{"formula": "orthorhombic ScFe₁₀Si₂", "sg": "No. 71", "xc": "r²SCAN", "net magnetization [μB/atom]": 1.8}
{"formula": "K3Mo2Br9", "sg": "P63/m", "xc": "r2SCAN+U+rVV10", "net magnetization [μB/atom]": 0.0}
{"formula": "monoclinic Rb₄Fe₂O₅", "sg": "No. 15", "xc": "r2SCAN+U", "net magnetization [μB/atom]": 0.0}
{"formula": "rhombohedral Yb₂(CN₂)₃", "sg": "No. 167", "xc": "r²SCAN", "net magnetization [μB/atom]": 0.2}
{"formula": "spinel CuAl₅S₈", "xc": "r2SCAN+rVV10", "net magnetization [μB/atom]": 0.0}
{"formula": "orthorhombic La₄O₄TeS₂", "sg": "No. 38", "xc": "r²SCAN", "net magnetization [μB/atom]": 0.0}
{"formula": "monoclinic Y₂IrSn₂", "sg": "No. 12", "xc": "r²SCAN", "net magnetization [μB/atom]": 0.0}
{"formula": "orthorhombic RbNb₃O₆(TeO₃)₂", "sg": "No. 57", "xc": "r2SCANh", "net magnetization [μB/atom]": 0.0}
{"formula": "cubic MgAl₂S₄", "sg": "No. 227", "xc": "r²SCAN", "net magnetization [μB/atom]": 0.0}
{"formula": "orthorhombic Cu₂CdGeS₄", "xc": "r2SCANh", "net magnetization [μB/atom]": 0.0}
{"formula": "tetragonal Y₂MgSn₂", "sg": "No. 127", "xc": "r²SCAN", "net magnetization [μB/atom]": 0.0}
{"formula": "tetragonal ThGeS", "sg": "No. 139", "xc": "r²SCAN", "net magnetization [μB/atom]": 0.0}
{"formula": "orthorhombic Nd₃ThN₄", "sg": "No. 65", "xc": "r²SCAN", "remark": "4f moments left out", "net magnetization [μB/atom]": 0.0}
{"formula": "rhombohedral KDyS₂", "sg": "No. 166", "xc": "r²SCAN", "remark": "4f moments left out", "net magnetization [μB/atom]": 0.0}
{"formula": "orthorhombic BaY₂CoO₅", "sg": "No. 44", "xc": "r2SCAN+U", "net magnetization [μB/atom]": 0.0}
{"formula": "cubic Sr(NO₃)₂", "sg": "No. 205", "xc": "r²SCAN", "net magnetization [μB/atom]": 0.0}